Computed values

YSc2N3 [P-3m1]
functional: r²SCAN
magnetic moment per atom: 0.0 Bohr magnetons per atom

KScTe2 [R-3m]
functional: r2SCAN+rVV10
magnetic moment per atom: 0.0 Bohr magnetons per atom

Pb$_{16}$MnTi$_{15}$O$_{48}$ (lead manganese titanium oxide) [Fm$\bar{3}$m]
functional: r2SCANh
remark: the magnetic order is undecided
magnetic moment per atom: 0.0 Bohr magnetons per atom

Ca6Bi3O2 [I4/mmm]
functional: r2SCAN+rVV10
magnetic moment per atom: 0.0 Bohr magnetons per atom

ZnNiPt$_2$O$_6$ (zinc nickel platinum oxide) [Cmmm]
functional: r²SCAN
magnetic moment per atom: 0.0 Bohr magnetons per atom

BaS$_2$C$_2$N$_2$ [C2/c]
functional: HSEsol
magnetic moment per atom: 0.0 Bohr magnetons per atom

Ni$_2$VTe$_3$ (nickel vanadium telluride) [P2$_1$/m]
functional: r²SCAN
magnetic moment per atom: 0.0 Bohr magnetons per atom

La$_4$S$_3$I [P6$_3$/mmc]
functional: r²SCAN
magnetic moment per atom: 0.0 Bohr magnetons per atom